Crystal; System; Method; Remark; Result
low-density non-crystalline InGaZnO4 (mass density 5.24 g/cm³); O atom (bonded to 1 In and 3 Zn at 1.91 to 2.25 Å), pristine, quenched model 2; LAK on r²SCAN geometries; "such values missed their lab check; a learned potential made the glass"; ¹⁷O quadrupolar coupling constant C_Q 1.98 MHz
a-In–Ga–Zn–O with cation ratio In:Ga:Zn = 3:1:2; "O atom (bonded to 2 In and 1 Ga; to 3 In without the defect; 2.73 Å from the defect) at an O vacancy holding one H (charge -1; as H on metal; the missing O was bonded to 3 In; nearest metals In at 1.5 Å, In at 2.2 Å, Ga at 2.5 Å, In at 2.7 Å and In at 3.5 Å)"; LAK on r²SCAN geometries; "such values missed their lab check; a learned potential made the glass; it may ionize in a larger cell; metals trap two of the electrons, and in HSE06 such forms are almost never as stable as charge +1; includes a lasting rearrangement of the glass"; ¹⁷O quadrupolar coupling constant C_Q 3.99 MHz
a-In–Ga–Zn–O with cation ratio In:Ga:Zn = 4:1:1; "O atom (bonded to 2 In and 1 Ga; 1.87 Å from the defect) at interstitial H (charge +1; as a hydroxyl; nearest metals In at 2.3 Å, In at 2.6 Å, Zn at 2.6 Å, In at 2.6 Å and In at 2.8 Å)"; DFT-r2SCAN; "such values missed their lab check; a learned potential made the glass"; "¹⁷O quadrupolar coupling constant C_Q 4.39 MHz; asymmetry parameter η of the electric field gradient tensor 0.34"
a-In–Ga–Zn–O with cation ratio In:Ga:Zn = 2:1:1; O atom (bonded to 1 In and 2 Ga at 1.82 to 2.16 Å), pristine, quenched model 7; HSE06 on r²SCAN geometries; "such values missed their lab check; a learned potential made the glass"; ¹⁷O quadrupolar coupling constant C_Q 5.77 MHz
amorphous In-Ga-Zn oxide (In:Ga:Zn = 10:1:1); O atom (bonded to 4 In at 2.10 to 2.52 Å), defect-free, quenched sample 3; r²SCAN with semicore states; "such values missed their lab check; a learned potential made the glass"; ¹⁷O quadrupolar coupling constant C_Q 2.69 MHz
glassy Ga2O3; "O atom (bonded to 3 Ga; 3.82 Å from the defect) at interstitial H (charge +1; as a hydroxyl; nearest metals Ga at 2.4 Å, Ga at 2.5 Å, Ga at 2.6 Å, Ga at 2.6 Å and Ga at 2.7 Å)"; DFT-r2SCAN; "such values missed their lab check; a learned potential made the glass"; "¹⁷O quadrupolar coupling constant C_Q 5.24 MHz; asymmetry parameter η of the electric field gradient tensor 0.03"
a-In–Ga–Zn–O with cation ratio In:Ga:Zn = 2:2:1; "O atom (bonded to 1 In, 2 Ga and 1 Zn; 3.35 Å from the defect) at interstitial H (charge +1; as a hydroxyl; nearest metals In at 2.6 Å, Ga at 2.6 Å, In at 2.7 Å, Ga at 2.7 Å and Ga at 3.0 Å)"; LAK on r²SCAN geometries; "such values missed their lab check; a learned potential made the glass"; ¹⁷O quadrupolar coupling constant C_Q 3.71 MHz
a-In–Ga–Zn–O with cation ratio In:Ga:Zn = 1:1:2; O atom (bonded to 1 In, 1 Ga and 1 Zn at 1.81 to 2.16 Å), pristine, quenched model 1; r²SCAN with semicore states; "such values missed their lab check; a learned potential made the glass"; ¹⁷O quadrupolar coupling constant C_Q 4.71 MHz